Calculated properties

With LAK, we obtain for MoTa2Ti (space group Pm-3m) (remark: doubtful: it includes the strain energy of another functional's geometry) an energy relative to the Fm-3m order of -7.301 meV/atom. With DFT (PBEsol), we obtain for RuScNa2O6 (space group P4/mmm) (P4/mmm ordered phase, 33% dissimilar pairs) (remark: doubtful) an energy relative to the Fm-3m order of 150.8 meV/atom.